Simulation summary

AcBbA BcCaB to AcBbA CaAbC sliding transition in a bilayer of α-In2Se3-type In2S3 with the fourfold sides facing, at -2% biaxial strain, sites lettered from the bottom, anions in capitals / rev-vdW-DF2 (remark: not checked against measurements; a layer's own planes slip at some shifts, so it may keep its form only by symmetry) / energy of a shear domain wall (Frenkel-Kontorova model): 0.628 eV/nm / energy of a tensile domain wall (Frenkel-Kontorova model): 1.168 eV/nm / width of a tensile domain wall (Frenkel-Kontorova model): 6.89 nm
bilayer of BiTeI (I-Bi-Te from the bottom) on BiTeI (Te-Bi-I from the bottom) sliding from AbC AcB to AbC BaC stacking, sites lettered from the bottom, anions in capitals / optB86b-vdW (remark: not checked against measurements; sensitive to the choice of valence shells) / energy of a shear domain wall (Frenkel-Kontorova model): 0.445 eV/nm / energy of a tensile domain wall (Frenkel-Kontorova model): 0.744 eV/nm / width of a tensile domain wall (Frenkel-Kontorova model): 5.07 nm
AbbA BccB-to-AbbA CaaC sliding transition of a parallel GaSe-type AlTe bilayer, sites lettered from the bottom, anions in capitals / optB86b-vdW (remark: not checked against measurements; sensitive to the choice of valence shells) / energy of a shear domain wall (Frenkel-Kontorova model): 0.676 eV/nm / energy of a tensile domain wall (Frenkel-Kontorova model): 1.093 eV/nm / width of a tensile domain wall (Frenkel-Kontorova model): 6.39 nm